zinc-blende GaAs [F-43m], As on Ga's site next to Mg on Ga's site, charge +1, atom: As with 4 As at 2.44 to 2.49 Å, part of the defect / r2SCAN ΔSCF (remark: such values missed their lab check; one k-point can split like atoms by about 0.3 eV; less sure, as charge may have moved towards the hole) / change in arsenic 3d binding energy from its perfect-crystal value 2.18 eV / final-state contribution to the As 3d core-level shift relative to the perfect crystal -0.23 eV